## AuAl2 (Fm-3m), Sb migration by the vacancy mechanism, on Al's site, paired with a vacancy of Al, rich limits set by the pure elements or spontaneous vacancies, ignoring other compounds
optB86b-vdW on r2SCAN geometries results
remark: the same calculation in r2SCAN missed its lab check; diffusion in real samples may be far faster
Au-rich activation energy for diffusion via equilibrium vacancies: 1.51 eV
Al-rich activation energy for diffusion via equilibrium vacancies: 2.17 eV

## trinickel silicide (Pm-3m), vacancy-assisted vanadium migration, substitutional on the Ni site, paired with a Ni vacancy, chemical potentials limited by the elemental phases or spontaneous vacancy formation, competing compounds neglected
PBEsol on r2SCAN geometries results
remark: the same calculation in r2SCAN missed its lab check; an upper bound; diffusion in real samples may be far faster
Ni-rich activation energy for diffusion via equilibrium vacancies: 2.66 eV
Si-rich activation energy for diffusion via equilibrium vacancies: 1.96 eV

## elemental ruthenium (P6_3/mmc), vacancy-assisted Os migration, Ru-site substitutional–vacancy pair, vacancy also on the Ru site
PBEsol on r2SCAN geometries results
remark: the same calculation in r2SCAN missed its lab check on differences between solutes
activation energy of diffusion with equilibrium vacancies: 5.78 eV
diffusion activation energy at constant vacancy concentration: 2.74 eV

## vanadium aluminium carbide (P6_3/mmc), vacancy-assisted Sc migration, Al-site substitutional–vacancy pair, vacancy also on the Al site
RPBE on r2SCAN geometries results
remark: the same calculation in r2SCAN missed its lab check; an upper bound; diffusion in real samples may be far faster
equilibrium-vacancy diffusion activation energy with μ_Al set to bulk Al: 3.49 eV

## zirconium(III) nitride (Fm-3m), vacancy-assisted Hf migration, substitutional on the Zr site, paired with a Zr vacancy, chemical potentials limited by the elemental phases or spontaneous vacancy formation, competing compounds neglected
PBEsol on r2SCAN geometries results
remark: the same calculation in r2SCAN missed its lab check; diffusion in real samples may be far faster
Zr-rich activation energy for diffusion via equilibrium vacancies: 7.62 eV
N-rich activation energy for diffusion via equilibrium vacancies: 4.64 eV

## ruthenium monoaluminide (Pm-3m), vacancy-assisted Pd migration, Pd on an Al site next to an Al vacancy, the lowest-energy complex having Pd shifted to Ru's site, μ limits set by elemental references or spontaneous vacancies, other phases excluded
PBEsol on r2SCAN geometries results
remark: the same calculation in r2SCAN missed its lab check; a structure wasn't relaxed in its final electronic state; a lower, disordered structure isn't counted; an upper bound; the vacancy wasn't relaxed in its final electronic state; diffusion in real samples may be far faster
Ru-rich activation energy for diffusion via equilibrium vacancies: 5.52 eV
Al-rich activation energy for diffusion via equilibrium vacancies: 6.77 eV

## aluminium (Fm-3m), vacancy-assisted Fe migration, Al-site substitutional–vacancy pair, vacancy also on the Al site
RPBE on r2SCAN geometries results
remark: the same calculation in r2SCAN missed its lab check on differences between solutes
activation energy of diffusion with equilibrium vacancies: 1.73 eV
diffusion activation energy at constant vacancy concentration: 1.18 eV

## titanium carbosilicide (P6_3/mmc), vacancy-assisted Ca migration, Si-site substitutional–vacancy pair, vacancy also on the Si site
RPBE on r2SCAN geometries results
remark: the same calculation in r2SCAN missed its lab check; diffusion in real samples may be far faster
equilibrium-vacancy diffusion activation energy with μ_Si set to bulk Si: 2.90 eV